Computed values

- AlOF (Pmmn, #59): PET-OMat-S+D3(BJ) (machine-learned potential) atomic volume 10.2 Å³ per atom
- (11-20)-oriented PbSnSTe surface (R3m, #160), film 6.5 angstroms in thickness: DFT (PBEsol) ionization energy 4.41 eV